- monoclinic Co2Ni5 (C2/c, No. 15): DFT (r2SCAN) resistivity times mean free path along worst axis 9.29 ×10⁻¹⁶ Ω m², spin polarisation of current 80 %
- LaPd2Zn (R-3m): DFT (r2SCAN) resistivity times mean free path along worst axis 22.8 ×10⁻¹⁶ Ω m²